DFT-r2SCAN run on Cl at the [1-100](11-23) STGB in hcp Ru (tilt axis [1-100], boundary plane (11-23)), most stable interstitial segregation site, A = 0.83 nm² per solute atom (remark: this method missed its lab check) finished: dopant or impurity segregation energy, bulk Ru substitutional site as zero (negative if trapped) = -1.14 eV